Simulation summary

DFT-r2SCAN gives the (001) surface plane of D022 Pd3Ta a vacuum work function of 4.25 eV.
DFT-r2SCAN predicts that the (01-12) surface of Ti2TaC2N (P-3m1) has a vacuum work function of 3.34 eV.
DFT-r2SCAN gives the (10-2) surface plane of zirconium tin carbide (Zr6Sn2C) (P2_1/c) a vacuum work function of 3.45 eV.
DFT-r2SCAN gives the (21-30) surface of Nb3W2Si3C (P63/mcm) a vacuum work function of 4.59 eV.
DFT-r2SCAN gives the (001) surface plane of potassium niobium oxide (K2Nb5O8) (P4/mmm) a vacuum work function of 1.87 eV.
r2SCAN+rVV10 predicts that the (010) surface of LiRh4In5 (C2/m) has a vacuum work function of 4.42 eV.
DFT-r2SCAN predicts that the (20-3) surface plane of FePd6 intermetallic (C2/m) has a vacuum work function of 4.84 eV.
DFT-r2SCAN predicts that the (301) surface plane of tungsten phosphide (WP3) (Pnma) has a vacuum work function of 5.07 eV.
DFT-r2SCAN predicts that the (103) surface plane of samarium cobalt germanide (SmCoGe2) (Immm) (NM calculation) has a vacuum work function of 3.86 eV.
DFT-r2SCAN predicts that the (101) surface plane of Zr3Ni intermetallic (Pnma) (NM calculation) has a vacuum work function of 3.60 eV.
DFT-r2SCAN gives the (001) surface plane of C54 Si2Ti a vacuum work function of 3.60 eV. In experiments on Si2Ti (Fddd), the work function is 3.95 eV.
DFT-r2SCAN gives the (11-26) surface plane of As8SiZr9 (R-3) a vacuum work function of 3.69 eV.